Calculated properties

Gd$_{2}$LuYSi$_{2}$O$_{10}$ (No. 2)
functional: r²SCAN+U ΔSCF, scaled to measurement
first 4f-to-5d absorption energy E$_{abs}$ of Ce(III): 3.46 eV
Ce³⁺ 5d → 4f emission band position: 2.78 eV

Li$_{2}$Sr$_{3}$CaY$_{2}$Mg$_{10}$N$_{12}$ (No. 12)
functional: r²SCAN+U ΔSCF, scaled to measurement
first 4f-to-5d absorption energy E$_{abs}$ of Ce(III): 1.64 eV